Simulation summary

orpiment (diarsenic trisulfide) by rev-vdW-DF2 → mh* (harmonic average over directions) 0.843 m_0
Sr2SeTe (P4/nmm) by LDA → mh* (harmonic average over directions) 0.520 m_0
C11H7N (P21, No. 4) by r²SCAN+D3(BJ) → mh* (harmonic average over directions) 2.763 m_0
GaAlP2 (P-4m2), at 2 GPa by SCAN → mh* (harmonic average over directions) 0.306 m_0
C6H8Br4Hg2N2 (P-1, No. 2), same cell size and shape as C6H8Cl4Hg2N2 by r²SCAN+D3(BJ) → mh* (harmonic average over directions) 1.233 m_0, Hill shear modulus 6.83 GPa, isotropic Young's modulus in the Voigt–Reuss–Hill (VRH) scheme 18.64 GPa, Poisson's ratio (Hill) 0.364
HfSn4Se10 (P-3m1, No. 164) by r²SCAN+rVV10 → mh* (harmonic average over directions) 0.315 m_0
C10H4F3NO2S (P21/c, No. 14) by LDA (remark: doubtful) → mh* (harmonic average over directions) 5.461 m_0
Al5As3Se3 (Pmm2), at 2 GPa by mBJ → mh* (harmonic average over directions) 1.021 m_0
GeBr3 (R-3, No. 148) by rev-vdW-DF2 → mh* (harmonic average over directions) 1.697 m_0
Pb2CdS3 (Immm, No. 71) by PBEsol → mh* (harmonic average over directions) 0.230 m_0
Ir4Bi4TeS3 (R3, No. 146) by MS-B86bl → mh* (harmonic average over directions) 0.335 m_0, median of the optical transition energies 2.606 eV
SiGe3N4O2 (P1, No. 1), (001) biaxial strain, ε∥ = +4.5%, ε⊥ = 0 by HLE17 → mh* (harmonic average over directions) 4.032 m_0
ZnAl2HfN4 (I-42m, No. 121) by LDA → mh* (harmonic average over directions) 2.009 m_0, Hill shear modulus 73.44 GPa, isotropic Young's modulus in the Voigt–Reuss–Hill (VRH) scheme 195.2 GPa, elastic stiffness c11 236.4 GPa, elastic stiffness c12 160.7 GPa
Li2CdSiS3Te (Cm) by r2SCAN → mh* (harmonic average over directions) 1.028 m_0
SrCaO2 (R-3m, No. 166), (0001) plane strained biaxially by +1% by PBEsol → mh* (harmonic average over directions) 0.886 m_0, elastic strain energy 1.742 meV/atom, average in-plane stress (tensile positive) 2.009 GPa
RbMg4As3 (P4/mmm, No. 123) by LDA → mh* (harmonic average over directions) 0.604 m_0